First-principles data

crystal	symmetry	system	method	remark	result
Ce-doped polar orthorhombic Hf0.5Zr0.5O2 (Pca2₁) with Ce on 12.5% of cation sites	-	ε_biax = +2%, (001) film, one Hf14Zr14Ce4O64 SQS, monodomain, axes: 1 long, 3 along P (P = 0 in fluorite)	r2SCAN	not checked against measurements	d33,f along the film normal -6.96 pm/V
gaseous Ta(NtBu)H3	-	name: (tert-butylimido)trihydridotantalum	binary-encounter-Bethe (BEB) theory on Hartree-Fock orbitals with an ωB97M-V threshold	not checked against measurements; Hartree-Fock's electronic state may differ from DFT's	peak electron-impact TICS 18.5 Å²; electron ionization (EI) cross-section peak energy 72 eV
clean Si(001)-2×1	-	gain peak (mostly the symmetric B-H stretch of BH2 bonded to Ge) in the infrared difference spectrum (after less before, reacting groups only, field normal to the surface, 20 cm-1 line width) of the step BH3(g) → BH2* + H* (at neighbouring atoms of two dimers in one row (bare Si and bare Ge)), 2.4 nm² cell	r2SCAN+rVV10	the product may have lower forms	harmonic wavenumber 2576 cm-1
Sn-doped rutile TiO2 (1 Sn replacing Ti in 8 formula units)	-	P1 structure, (101) film constrained to the RuO2 lattice, directions refer to the ideal rutile unit cell	PBEsol	the same calculation in r2SCAN+rVV10 missed its lab check; functionals disagree on whether it's polar; for one orientation of the dopants; the cell is polar, so this may be a frozen ferroelectric's response; r2SCAN+rVV10 missed a lab check of how strain shifts anatase's soft mode; undoped rutile TiO2 comes out much too soft	soft-mode frequency (E ∥ a) 26 cm-1; frequency of the b-polarised soft phonon 26 cm-1; soft-mode frequency along the c axis 77 cm-1; ratio of the soft-mode dielectric strength to the ionic permittivity along a 0.42; fractional soft-mode contribution to ε_ion along b 0.32; ratio of the soft-mode dielectric strength to the ionic permittivity along c 0.47
α-cristobalite SiO2(101) surface with 4.9 single silanols/nm²	-	etch step (*O)3Si(SH) + HF(g) + H2O(g) → (*O)3SiF + H2O(g) + H2S(g) (HF replacing SH, with H2O as the proton's relay), supercell cross-section 1.63 nm²	HSE06-D3(BJ)//r2SCAN+rVV10 with a ωB97M-V cluster correction	r2SCAN+rVV10 missed its lab check on barriers	E(TS) − E(adsorbed reactants) 1.33 eV; energy of the transition state with respect to the infinitely separated reactants 0.15 eV; reverse barrier from the adsorbed products 1.80 eV
Cl-atom loss on electron ionization of gaseous SiF2Cl (products: SiF2⁺ + Cl + 2 e⁻)	-	-	PBE0-D3(BJ)//ωB97X-D3(BJ)	not checked against measurements	Eth (thermochemical, 0 K) 13.41 eV
the reaction CCCC* → CCC* + C* on Si-terminated NbSi2(10-12)	-	-	RPBE//rev-vdW-DF2	the surface itself rearranges	activation energy (Ea) relative to the adsorbed reactant state 1.55 eV
NH(ads) on Co(0001)	-	cell cross-section 0.85 nm^2	rev-vdW-DF2	not checked against measurements; lies above a mixture of thinner and denser layers in rev-vdW-DF2	mean energy of formation per adsorbate from NH3(g) and H2(g) at 10.6 per nm² -0.08 eV
(0001) surface of β-Si3N4 bearing 6.0 NH2 and 6.0 NH per square nanometer	-	band of the symmetric N-H stretch of NH2 bonded to Mo (one mode per cell) at the reacting site after the step N-MoF5* + NH3 → N-MoF4(NH2)* + HF (earlier: MoF6 binds at N-H and loses F as HF; one surface proton had also moved), supercell cross-section 1.5 nm²	rev-vdW-DF2	the product may have lower forms	d_avg of the bonds involved in the stretching mode 1.021 angstrom
Cu(111) (clean surface)	-	reaction HfCp2Me2 → HfC11H13* + CH3* (HfCp2Me2 = bis(cyclopentadienyl)dimethylhafnium), simulation cell cross-section 0.88 nm²	r2SCAN+rVV10	this method missed its lab check on barriers; from a constrained structure, not a true saddle	ETS − EIS, with the adsorbed state as initial state (IS) 0.60 eV; energy of the transition state with respect to the separated reactants -0.33 eV
[Fe(H2O)6]³⁺ + C2H4N4 ⇌ [Fe(C2H5N4)(OH)(H2O)4]³⁺ + H2O in water	-	ligand, in any protonation state: 3-amino-1,2,4-triazole	r2SCAN-D4/SMD//B3LYP-D4 with 12 explicit outer waters	the same calculation in ωB97M-V/SMD missed its lab check; the method's mean absolute error on like measurements is 1.9 log units	base-10 logarithm of the binding constant K at 25 °C 2.3
a single W adatom on bare TiN(100)	-	-	r2SCAN+rVV10	this method missed its lab check on barriers; the program warned about an electronic state	activation energy for adatom hopping along the easiest direction 0.589 eV
amorphous Ga-Zn oxide (Ga:Zn = 5:1)	-	O atom (bonded to 2 Ga and 1 Zn at 1.85 to 2.01 Å), defect-free, quenched sample 2	r2SCAN	such values missed their lab check; a learned potential made the glass	nuclear quadrupole coupling constant C_Q of ¹⁷O 5.43 MHz; EFG asymmetry parameter η 0.81
ZnTe	F-43m, no. 216	sulfur replacing tellurium at the intrinsic stacking fault on the (111) plane, defect charge of 0	r2SCAN	not checked against measurements	E_seg at the site nearest the fault plane, negative for binding 0.017 eV; segregation energy at the lowest-energy site near the fault (negative = bound) 0.006 eV; change in fault energy per 1% of sites, estimated for a dilute random solid solution -0.1 mJ/m²
the gas-phase dissociation ZnCl(OSiH3) → Zn(OSiH3) + Cl	-	-	B2GP-PLYP-D3(BJ)//ωB97X-D3(BJ)	not checked against measurements	D_0 4.38 eV
amorphous HfO2 with 6.7 OH per nm²	-	reaction O-H* + RuCp2 → O-Ru(C5H5)* + CpH (RuCp2 = bis(cyclopentadienyl)ruthenium), 1.19 nm² cell, gas at 10 Pa	transition-state theory on rev-vdW-DF2//r2SCAN+rVV10	this method missed its lab check on sticking probabilities; one patch of a glass that a learned potential made	Arrhenius activation energy of the surface reaction starting from the adsorbed state at 250 °C 1.96 eV; decadic logarithm of the rate coefficient in s⁻¹ for reaction out of the adsorbed state at 250 °C -7.1; lg(k_rev/s⁻¹), T = 250 °C 6.8; log10 of the fraction of impinging molecules that react at 250 °C -16.1